| Formula | Theory | Length of the newly formed Zn–Si bond in the first product [Å] | Mayer bond order of the new Zn-Si bond in the first product | First product's Hirshfeld charge on zinc [e] | Length of the new hydrogen–carbon bond in the second reaction product [Å] | H-C Mayer BO (bond formed, product 2) |
|---|---|---|---|---|---|---|
| gas-phase formation of Zn(SiCl3)(C2H5) and C2H6 from Zn(C2H5)2 and SiHCl3 by silylation | ωB97X-D3(BJ) | 2.36 | 0.85 | 0.44 | 1.10 | 0.98 |